Calculated properties

| Crystal | Space group | System | Method | Calculated band gap [eV] | experiment |
|---|---|---|---|---|---|
| Mg3ZnO4 | P-6m2 | - | DSH | 5.8 | - |
| beta-cristobalite SiO2 | I-42d | - | PBEsol | 5.8 | SiO2 (phase not stated): band gap 9.0 eV (300 K) |
| Al2Ga2Sr2TeS7 | Cm | +2.4% uniaxial strain along [100], other dimensions held | r²SCAN | 3.2 | - |
| AgLi2AsS4 | I-42m | - | DD-RSH-CAM | 3.2 | - |